DFT results

[r2SCAN+rVV10] C₂₆H₂₆N₂O₃S (space group P1): average atomic basin volume of carbon from Bader analysis = 10.8 Å³, average atomic basin volume of hydrogen from Bader analysis = 6.2 Å³, average atomic basin volume of oxygen from Bader analysis = 18.1 Å³, average atomic basin volume of nitrogen from Bader analysis = 11.3 Å³, average atomic basin volume of sulfur from Bader analysis = 5.0 Å³
[r²SCAN] Cu₂HfTe₂S (space group C2/m): average atomic basin volume of copper from Bader analysis = 14.5 Å³, average atomic basin volume of hafnium from Bader analysis = 14.1 Å³, average atomic basin volume of tellurium from Bader analysis = 34.5 Å³, average atomic basin volume of sulfur from Bader analysis = 27.2 Å³
[r²SCAN] Y₃CBi (space group P4/mbm): average atomic basin volume of yttrium from Bader analysis = 17.5 Å³, average atomic basin volume of carbon from Bader analysis = 20.0 Å³, average atomic basin volume of bismuth from Bader analysis = 46.2 Å³
[r²SCAN] Ag₅TeO₅ (space group C2/m): average atomic basin volume of silver from Bader analysis = 19.1 Å³, average atomic basin volume of tellurium from Bader analysis = 8.5 Å³, average atomic basin volume of oxygen from Bader analysis = 11.9 Å³
[r2SCAN+rVV10] C₁₉H₁₂F₆O (space group Pc): average atomic basin volume of carbon from Bader analysis = 9.8 Å³, average atomic basin volume of hydrogen from Bader analysis = 6.3 Å³, average atomic basin volume of oxygen from Bader analysis = 18.0 Å³, average atomic basin volume of fluorine from Bader analysis = 14.8 Å³
[r²SCAN] SrScB₁₂ (space group P4/mmm): average atomic basin volume of strontium from Bader analysis = 16.3 Å³, average atomic basin volume of scandium from Bader analysis = 12.6 Å³, average atomic basin volume of boron from Bader analysis = 9.2 Å³
[r²SCAN] Ti2CuZn (space group P4/mmm): average atomic basin volume of titanium from Bader analysis = 11.8 Å³, average atomic basin volume of copper from Bader analysis = 17.9 Å³, average atomic basin volume of zinc from Bader analysis = 17.8 Å³
[r²SCAN] Fe₂CoRh₆ (space group Fmmm): average atomic basin volume of iron from Bader analysis = 10.1 Å³, average atomic basin volume of cobalt from Bader analysis = 10.6 Å³, average atomic basin volume of rhodium from Bader analysis = 14.7 Å³
[r²SCAN] Rh₅IrPt₆ (space group Immm): average atomic basin volume of rhodium from Bader analysis = 13.4 Å³, average atomic basin volume of iridium from Bader analysis = 14.9 Å³, average atomic basin volume of platinum from Bader analysis = 15.4 Å³
[r2SCAN+rVV10] BaAuSbTe₃ (space group P2₁/m): average atomic basin volume of barium from Bader analysis = 28.2 Å³, average atomic basin volume of gold from Bader analysis = 23.6 Å³, average atomic basin volume of antimony from Bader analysis = 24.5 Å³, average atomic basin volume of tellurium from Bader analysis = 40.4 Å³
[r²SCAN] Ac₂RuO₆ (space group P2₁/c): average atomic basin volume of actinium from Bader analysis = 21.3 Å³, average atomic basin volume of ruthenium from Bader analysis = 9.2 Å³, average atomic basin volume of oxygen from Bader analysis = 14.8 Å³
[r²SCAN] Hf₃CP (space group Cmcm): average atomic basin volume of hafnium from Bader analysis = 14.5 Å³, average atomic basin volume of carbon from Bader analysis = 13.9 Å³, average atomic basin volume of phosphorus from Bader analysis = 21.9 Å³
[r²SCAN] NbSbO₄ (space group Pnna): average atomic basin volume of niobium from Bader analysis = 9.1 Å³, average atomic basin volume of antimony from Bader analysis = 19.0 Å³, average atomic basin volume of oxygen from Bader analysis = 13.7 Å³
[r²SCAN] ScNi (space group Cmcm): average atomic basin volume of scandium from Bader analysis = 11.6 Å³, average atomic basin volume of nickel from Bader analysis = 21.1 Å³
[r²SCAN] Hf₂ON₂ (space group P2₁/m): average atomic basin volume of hafnium from Bader analysis = 10.5 Å³, average atomic basin volume of oxygen from Bader analysis = 13.1 Å³, average atomic basin volume of nitrogen from Bader analysis = 14.0 Å³
[r²SCAN] BaPtSi (space group P2₁/c): average atomic basin volume of barium from Bader analysis = 27.6 Å³, average atomic basin volume of platinum from Bader analysis = 29.6 Å³, average atomic basin volume of silicon from Bader analysis = 20.3 Å³
[r²SCAN] CrAl₇ (space group Fm3̄m): average atomic basin volume of chromium from Bader analysis = 15.3 Å³, average atomic basin volume of aluminum from Bader analysis = 15.6 Å³
[r²SCAN] Ba₂Mg₃GaSn₄ (space group P4̄m2): average atomic basin volume of barium from Bader analysis = 30.0 Å³, average atomic basin volume of magnesium from Bader analysis = 8.3 Å³, average atomic basin volume of gallium from Bader analysis = 24.7 Å³, average atomic basin volume of tin from Bader analysis = 44.6 Å³
[r²SCAN] Na₂GdIO₆ (space group P2₁/c): average atomic basin volume of sodium from Bader analysis = 8.4 Å³, average atomic basin volume of gadolinium from Bader analysis = 14.5 Å³, average atomic basin volume of iodine from Bader analysis = 8.2 Å³, average atomic basin volume of oxygen from Bader analysis = 14.8 Å³
[r²SCAN] Sc5As4S (space group Immm): average atomic basin volume of scandium from Bader analysis = 11.0 Å³, average atomic basin volume of arsenic from Bader analysis = 29.6 Å³, average atomic basin volume of sulfur from Bader analysis = 26.5 Å³
[r2SCAN+rVV10] C₁₀H₁₁NO₈Zn (space group P2₁): average atomic basin volume of nitrogen from Bader analysis = 10.6 Å³, average atomic basin volume of hydrogen from Bader analysis = 3.7 Å³, average atomic basin volume of zinc from Bader analysis = 9.0 Å³, average atomic basin volume of carbon from Bader analysis = 8.0 Å³, average atomic basin volume of oxygen from Bader analysis = 15.5 Å³
[r²SCAN] YNbSi (space group P4/nmm): average atomic basin volume of yttrium from Bader analysis = 17.4 Å³, average atomic basin volume of niobium from Bader analysis = 17.5 Å³, average atomic basin volume of silicon from Bader analysis = 27.7 Å³
[r²SCAN] CaMgAg (space group C2/m): average atomic basin volume of calcium from Bader analysis = 16.3 Å³, average atomic basin volume of magnesium from Bader analysis = 18.0 Å³, average atomic basin volume of silver from Bader analysis = 42.0 Å³
[r²SCAN] Sc₃Ir₂Cu (space group P4/mmm): average atomic basin volume of scandium from Bader analysis = 10.1 Å³, average atomic basin volume of iridium from Bader analysis = 24.6 Å³, average atomic basin volume of copper from Bader analysis = 20.9 Å³
[r2SCAN+rVV10] Rb₂SiCl₆ (space group Fm3̄m): average atomic basin volume of rubidium from Bader analysis = 25.8 Å³, average atomic basin volume of silicon from Bader analysis = 4.3 Å³, average atomic basin volume of chlorine from Bader analysis = 28.9 Å³
[r²SCAN] Pd6Bi2P (space group Fm-3m): average atomic basin volume of palladium from Bader analysis = 17.4 Å³, average atomic basin volume of bismuth from Bader analysis = 21.8 Å³, average atomic basin volume of phosphorus from Bader analysis = 11.8 Å³
[r²SCAN] LaMg₂GaN (space group Cmcm): average atomic basin volume of lanthanum from Bader analysis = 22.3 Å³, average atomic basin volume of magnesium from Bader analysis = 6.6 Å³, average atomic basin volume of gallium from Bader analysis = 40.5 Å³, average atomic basin volume of nitrogen from Bader analysis = 19.4 Å³
[r²SCAN] Sr₂MgIr₄Sb₃ (space group P4̄m2): average atomic basin volume of strontium from Bader analysis = 18.0 Å³, average atomic basin volume of magnesium from Bader analysis = 6.0 Å³, average atomic basin volume of iridium from Bader analysis = 26.6 Å³, average atomic basin volume of antimony from Bader analysis = 22.0 Å³
[r2SCAN+U+rVV10] KTl2MoCl6 (space group R-3m): average atomic basin volume of potassium from Bader analysis = 21.1 Å³, average atomic basin volume of thallium from Bader analysis = 32.6 Å³, average atomic basin volume of molybdenum from Bader analysis = 13.7 Å³, average atomic basin volume of chlorine from Bader analysis = 30.1 Å³
[r²SCAN] La₂Au₂Ga₃ (space group C2/m): average atomic basin volume of lanthanum from Bader analysis = 22.5 Å³, average atomic basin volume of gold from Bader analysis = 26.3 Å³, average atomic basin volume of gallium from Bader analysis = 19.2 Å³
[r²SCAN] Sr₄Ca₃Pt₂ (space group C2/m): average atomic basin volume of strontium from Bader analysis = 33.5 Å³, average atomic basin volume of calcium from Bader analysis = 33.2 Å³, average atomic basin volume of platinum from Bader analysis = 51.3 Å³
[r2SCAN+rVV10] BaSrAuAl (space group R3m): average atomic basin volume of barium from Bader analysis = 43.7 Å³, average atomic basin volume of strontium from Bader analysis = 40.5 Å³, average atomic basin volume of gold from Bader analysis = 43.0 Å³, average atomic basin volume of aluminum from Bader analysis = 22.5 Å³